Calculations on La2ScLuO6 in P4/mmm with DFT (PBE) (remark: doubtful) yield a directionally averaged hole effective mass (harmonic mean) of 0.854 m_0. Calculations on Cd5ZnSSe5 in Cm, monoclinic (+2.4% uniaxial strain parallel to [010]) with DFT (PBE) yield a directionally averaged hole effective mass (harmonic mean) of 0.213 m_0, an E(ε) − E(0) of 2.103 meV/atom and a stress along the uniaxial loading direction (positive for tension) of 1.079 GPa. With PBE+D3(BJ), we obtain for Sb2Se3 in Pnma (+0.75% biaxial strain in the (100) plane) a directionally averaged hole effective mass (harmonic mean) of 0.429 m_0, an E(ε) − E(0) of 0.717 meV/atom and a ⟨σ∥⟩ (tension positive) of 0.603 GPa. With DFT (PBE), we obtain for Sr3HfF10 in Pmmm, orthorhombic (remark: doubtful) a directionally averaged hole effective mass (harmonic mean) of 3.129 m_0. With optB88-vdW, we obtain for Sr2TiSnO6 in I4/m, tetragonal ((100) biaxial strain, ε = -4.5%) (remark: doubtful) a directionally averaged hole effective mass (harmonic mean) of 1.642 m_0. With DFT (PBEsol), we obtain for a 2D slab of ordered Hf0.5Zr0.5S2 (biaxial strain ε∥ = +2%) a directionally averaged hole effective mass (harmonic mean) of 0.250 m_0, an E(ε) − E(0) of 8.079 meV/atom and an average in-plane stress (tensile positive) of 1.771 N/m. With DFT (PBE), we obtain for Pb2ZrSnO6 in P4mm (-1.2% uniaxial strain along [001]) a directionally averaged hole effective mass (harmonic mean) of 0.684 m_0. With DFT (PBE), we obtain for PbSnS2 in P21/c, monoclinic a directionally averaged hole effective mass (harmonic mean) of 0.257 m_0. With DFT (PBE), we obtain for Sr2LaNbO6 in Amm2 (remark: doubtful) a directionally averaged hole effective mass (harmonic mean) of 0.925 m_0. With DFT-LDA, we obtain for w-BN in P63mc, hexagonal a directionally averaged hole effective mass (harmonic mean) of 0.691 m_0. With r2SCAN meta-GGA, we obtain for Ti2Si3C5 in R3m, rhombohedral (-0.8% uniaxial strain parallel to [1-100]) (remark: doubtful) a directionally averaged hole effective mass (harmonic mean) of 0.748 m_0. With DFT (PBE), we obtain for ordered YSc1.5In0.5N3 in Cm, monoclinic ((001) biaxial strain, ε = -1.2%) a directionally averaged hole effective mass (harmonic mean) of 0.394 m_0, an E(ε) − E(0) of 4.694 meV/atom and a ⟨σ∥⟩ (tension positive) of -4.779 GPa. Calculations on Ba2SrHf3O9 in P4/mmm, tetragonal with PW91 (remark: doubtful) yield a directionally averaged hole effective mass (harmonic mean) of 1.262 m_0. Calculations on ordered GaTe0.25Se0.25S0.5 in R3m, rhombohedral with PBE+D3(BJ) yield a directionally averaged hole effective mass (harmonic mean) of 0.260 m_0. Calculations on AlBN2 in R3m, rhombohedral ((0001) biaxial strain, ε = +1%) with WC yield a directionally averaged hole effective mass (harmonic mean) of 0.654 m_0. With DFT (PBE), we obtain for ScAlO3 in I4/mcm (remark: doubtful) a directionally averaged hole effective mass (harmonic mean) of 1.122 m_0. With DFT (PBEsol), we obtain for ordered Ge1.5Si1.5N4 in C2, monoclinic (constrained to the Zr3Si3N8 lattice) (remark: doubtful) a directionally averaged hole effective mass (harmonic mean) of 1.385 m_0. Calculations on Ag2Si2O5 in P2 with DFT (PBE) (remark: doubtful) yield a directionally averaged hole effective mass (harmonic mean) of 3.343 m_0. Calculations on HfWO5 in Pmn21 (+2% biaxial strain in the (100) plane, other dimensions held) with r2SCAN meta-GGA yield a directionally averaged hole effective mass (harmonic mean) of 1.563 m_0, an E(ε) − E(0) of 13.22 meV/atom and a ⟨σ∥⟩ (tension positive) of 7.467 GPa. Calculations on ordered BaZr0.5Ti0.5O3 in Fm-3m, cubic with DFT-LDA (remark: doubtful) yield a directionally averaged hole effective mass (harmonic mean) of 1.159 m_0. With mBJ, we obtain for Cd4Mg3ZnTe8 in I-4m2 (at 1 GPa) a directionally averaged hole effective mass (harmonic mean) of 0.385 m_0. Calculations on ordered Hf0.5Zr0.5SiO4 in I-4, tetragonal with DFT (PBE) yield a directionally averaged hole effective mass (harmonic mean) of 1.476 m_0. Calculations on ordered WS1.25Se0.75 in Pm, monoclinic ((001) biaxial strain, ε = +1%) with SCAN yield a directionally averaged hole effective mass (harmonic mean) of 0.707 m_0. Calculations on ordered Cd0.25Zn0.75O in Cm, monoclinic (+1% uniaxial strain parallel to [100]) with RPBE yield a directionally averaged hole effective mass (harmonic mean) of 0.288 m_0.